Relaxed structures from a DFT study of the aqueous equilibrium [Ba(C6H5O7)(H2O)5]⁻ + 2 H2O ⇌ [Ba(C6H5O7)(OH)(H2O)6]²⁻ + H⁺; ligand, in any protonation state: citrate

They can include metastable forms and fragments. Learned potentials proposed many of the starting structures.

A dissolved species (1 Ba, 6 C, 18 H and 14 O atoms, charge -2, singlet), relaxed in B3LYP-D4 in a continuum of water:
39
pbc="F F F"
Ba 0.46 0.992 -0.53
O -0.898 -1.046 0.637
C -1.026 -2.321 0.008
C -2.261 -3.037 0.587
C -2.259 -3.159 2.118
O -2.74 -4.197 2.635
O -1.798 -2.174 2.782
C 0.251 -3.18 0.253
C 1.486 -2.678 -0.494
O 1.873 -3.3 -1.508
O 2.057 -1.619 -0.054
C -1.171 -2.09 -1.523
O -0.723 -0.995 -1.976
O -1.667 -3.011 -2.211
H -3.158 -2.454 0.317
H -2.368 -4.032 0.14
H 0.453 -3.175 1.335
H 0.043 -4.21 -0.062
O 1.746 0.153 1.924
O -0.88 2.555 1.52
O -0.38 4.24 -0.48
O -1.991 2.323 -1.369
O 2.945 0.246 -1.735
O 2.012 3.368 0.276
O 0.712 3.041 -2.59
H -1.138 -1.216 1.591
H 1.932 -0.666 1.402
H 2.615 0.504 2.172
H -0.761 3.353 0.927
H -0.369 2.748 2.319
H 0.337 3.685 -1.921
H -0.621 5.176 -0.478
H -1.579 3.181 -1.057
H -2.757 2.18 -0.794
H 2.893 -0.576 -1.183
H 3.785 0.669 -1.502
H 1.178 3.887 0.072
H 2.156 3.478 1.227
H 1.609 3.356 -2.775

A dissolved species (1 Ba, 6 C, 16 H and 13 O atoms, charge -2, singlet), relaxed in B3LYP-D4 in a continuum of water:
36
pbc="F F F"
Ba -1.003 -0.372 -1.208
O 1.179 0.275 0.404
C 0.936 0.989 1.619
C 2.233 1.694 2.05
C 2.817 2.635 0.988
O 2.659 2.303 -0.233
O 3.442 3.654 1.368
C 0.444 -0.021 2.69
C 1.158 -1.372 2.578
O 2.31 -1.492 3.054
O 0.532 -2.316 1.984
C -0.228 2.011 1.406
O -1.024 1.78 0.447
O -0.33 2.959 2.218
H 2.995 0.922 2.247
H 2.075 2.244 2.985
H -0.636 -0.18 2.573
H 0.619 0.411 3.684
O 1.085 0.238 -2.977
O 0.779 -2.568 -0.778
O -1.915 -1.862 1.002
O -2.339 -2.381 -2.911
O -2.174 1.55 -3.084
O -3.633 -0.317 -2.089
H 1.749 0.905 -0.122
H 1.155 1.119 -3.377
H 1.999 -0.011 -2.768
H 0.819 -2.591 0.207
H 0.525 -3.465 -1.04
H -1.054 -2.09 1.455
H -2.364 -2.706 0.853
H -3.03 -1.667 -2.705
H -2.242 -2.387 -3.874
H -2.925 0.92 -2.822
H -2.065 1.45 -4.041
H -4.548 -0.262 -1.784

A dissolved species (1 Ba, 6 C, 16 H and 13 O atoms, charge -2, singlet), relaxed in B3LYP-D4 in a continuum of water:
36
pbc="F F F"
Ba 0.334 0.889 1.345
O -1.823 -1.065 -3.368
C -0.751 -1.186 -2.43
C 0.395 -1.951 -3.136
C 1.723 -2.094 -2.378
O 2.745 -1.554 -2.878
O 1.735 -2.787 -1.312
C -1.268 -1.955 -1.193
C -2.365 -1.223 -0.42
O -1.992 -0.263 0.332
O -3.558 -1.589 -0.55
C -0.285 0.241 -2.042
O 0.711 0.348 -1.282
O -0.954 1.205 -2.506
H 0.586 -1.443 -4.091
H 0.019 -2.963 -3.358
H -0.427 -2.146 -0.517
H -1.648 -2.922 -1.552
O -0.681 2.922 -0.362
O 1.647 -1.547 1.104
O 0.57 3.504 2.765
O 1.579 0.243 3.957
O -2.186 0.915 2.713
O 2.623 1.994 2.361
H 1.263 0.659 4.773
H -2.524 0.48 1.895
H 1.495 3.094 2.717
H 1.734 -2.015 0.234
H -1.502 3.398 -0.167
H 3.552 2.24 2.267
H -1.979 -0.102 -3.444
H -2.721 1.715 2.826
H 2.282 -1.969 1.7
H 0.35 3.534 3.708
H 2.162 0.938 3.507
H -0.841 2.455 -1.219
